Simulation summary

With DFT-r2SCAN, we obtain for interstitial B diffusion in tungsten in Im-3m, cubic (at the highest-energy saddle point for 3D diffusion, B coordinated by 4 W) a nearest B–W separation of 2.03 Å, a distance between the B atom and the closest W site of the perfect lattice of 1.77 Å and a B jump distance of 1.59 Å.